Simulation summary

* interstitial C at the asymmetric 53° grain boundary (12 -10 -2 3)/(-4 -6 10 13) in hcp Ru, site ranked 117 of 123 from the most stable by a learned potential, 0.77 solute atoms per nm²: RPBE (remark: not checked against measurements) E_seg relative to the most stable site in bulk Ru (negative if bound) 0.60 eV